crystal, space group, system, method, remark, result, observed
(0001) CoAl3 surface, #194, 15.0 Å slab, r2SCAN meta-GGA, -, D(E) averaged from about 0.2 eV below to about 0.2 eV above EF 0.474 states/eV per atom, -
Sc4ZnPt7, #44, middle impurity pair, HSE06 hybrid DFT, doubtful: it includes the strain energy of another functional's geometry, pairwise interaction energy ΔE_int (positive = repulsive) 0.704 eV, -
Sc2FeRh5B2, #127, -, r2SCAN meta-GGA, -, D(E) averaged from about 0.4 eV below to about 0.4 eV above EF 0.347 states/eV per atom; spin polarisation near the Fermi level -14.37 %; maximum local spin moment 3.398 μB, -
double perovskite Sr2InSbO6, -, "neutral Sr antisite on the Sb site, 40-atom supercell, referenced to the pure elements", HSE06 hybrid DFT, doubtful: it includes the strain energy of another functional's geometry, E_form 6.86 eV, -
(110) RuSn surface, #221, 18.1 Å slab, r²SCAN+SOC, -, surface energy γ 0.98 J/m^2, -
YMn2B2, #139, "neutral Y antisite on the Mn site, 25-atom supercell, referenced to the pure elements", r²SCAN+rVV10, -, E_form 4.10 eV, -
Ba2Sn3S8, #12, "As-on-S substitution (site 2 of 3), substitution level 1/16", GAM, doubtful: it includes the strain energy of another functional's geometry, energy of substitution 1.81 eV, -
GaAl4P4As, I-4, "neutral Ga-on-P antisite, 40-atom cell", OFR2, -, computed highest occupied to lowest unoccupied eigenvalue gap 0.216 eV, -
CdHgS2, -, "(100) film, film thickness ~10 Å, {110}-oriented with respect to the parent cubic axes, Te in place of the outermost S", HSE06 hybrid DFT, -, computed band-gap energy 1.29 eV, -
(11-20) CoNiW2P4 surface, #164, 8.2 Å slab, r2SCAN meta-GGA, -, WF 4.95 eV, -
Zr5CN4, #71, "neutral B interstitial, 30-atom supercell, referenced to the pure elements", MACE-MPA-0 (machine-learned potential), -, E_form 3.35 eV, -
(110) CrRh4 surface, #87, 4.2 Å slab, DFT (PBEsol), -, WF 4.65 eV, -
W3Mo2Ni, #38, -, PET-OMat-S (machine-learned potential), -, GH 67.41 GPa; Young's modulus E in the Hill approximation 185.7 GPa; Poisson's ratio (Hill) 0.378; longitudinal sound speed in the polycrystalline material 4.850 km s⁻¹; transverse elastic wave velocity in the polycrystal 2.150 km s⁻¹; elastic-constant Debye temperature TD 291.5 K, -
KGa3, #22, "Sn-on-Ga substitution (4-fold site), substitution level 1/18", r2SCAN meta-GGA, -, cell length a 8.783 Å; unit-cell parameter b 8.969 Å; c-axis length 14.95 Å; ⟨d⟩ from the doped site to its 4 NNs 2.639 Å; change in cell volume per atom 2.963 %, -
Sc5Ti3N8, #166, -, PBEsol+DMFT, -, largest paramagnetic-state d-shell local moment at long times 0.064 μB; max. instantaneous d moment 1.368 μB, -
Cs2TaBr6, P-3m1, -, r²SCAN+SOC, -, D(E) averaged from about 0.2 eV below to about 0.2 eV above EF 0.954 states/eV per atom, -
(110) Ta4Ru3Al surface, #123, 8.5 Å slab, DFT (PBEsol), doubtful, D(E) averaged from about 0.2 eV below to about 0.2 eV above EF 0.580 states/eV per atom, -
Si8Ge3Sn5, #1, "B-on-Si substitution (site 5 of 8), substitution level 1/16", DFT (PBEsol), -, energy of substitution 0.62 eV, -
MoW3O6, R3, -, r2SCAN meta-GGA, -, D(E) averaged from about 0.4 eV below to about 0.4 eV above EF 0.116 states/eV per atom; ΔE_mix vs. R-3c Mo2O3 and R-3c W2O3 -6.507 meV/atom, -
Ti3VTe8, #166, "sheet, 1L nanosheet", r²SCAN+D3(BJ), -, heat of formation -0.62 eV per atom, -
Mg2Pt6B, #123, "neutral Pt interstitial, 36-atom simulation cell", MVS, -, D(E) averaged from about 0.4 eV below to about 0.4 eV above EF 0.414 states/eV per atom, -
Al2BAs3, I-4m2, "(100) surface, 3.8 Å film", DFT (PBEsol), -, average nearest-neighbor distance ⟨dNN⟩ 2.222 Å; slab thickness between the outermost nuclei 3.492 Å; separation of the closest pair of atoms 2.013 Å, -
Cd4MgS3Se2, #8, -, SevenNet-0 (machine-learned potential), -, heat of formation -0.77 eV per atom, -
Mg2GaSbN4, #31, "Na-on-Mg substitution, substitution level 1/8", optB88-vdW, -, total spin magnetic moment of the cell 0.999 μB; maximum local spin moment 0.222 μB, -
SrMgAg, -, "(100) film, ~9 Å thick, indexed on the ordered crystal's axes", SCAN+rVV10, -, computed band-gap energy 0.00 eV, -
Hf2NbMoC4, #160, -, DFT (PBEsol), -, heat of formation -0.65 eV per atom, -
(11-20) Mg4Au3Cu surface, #166, 11.4 Å slab, BEEF-vdW, -, D(E) averaged from about 0.2 eV below to about 0.2 eV above EF 0.350 states/eV per atom, -
Cs4RhO4, #12, "N-on-O substitution, substitution level 1/16", DFT-LDA, -, total spin magnetic moment of the cell 9 μB; maximum local spin moment 1.493 μB, -
TaNb3Se8, #164, -, HSE12s, -, D(E) averaged from about 0.4 eV below to about 0.4 eV above EF 0.462 states/eV per atom, -
ZrGe2N4, #9, -, r²SCAN0, -, computed largest energy gap near the Fermi level 3.812 eV; computed highest occupied to lowest unoccupied eigenvalue gap 3.812 eV, -
Sc4Al3N7, #8, "O-on-N substitution (site 4 of 7), substitution level 1/21", r²SCAN+D3(BJ), -, computed largest energy gap near the Fermi level 1.047 eV; computed highest occupied to lowest unoccupied eigenvalue gap 0.000 eV, -
CdSe, #136, -, HSEsol, -, computed minimum direct band gap 1.530 eV, "CdSe (α, P63mc): band gap = 1.74 eV (298 K)"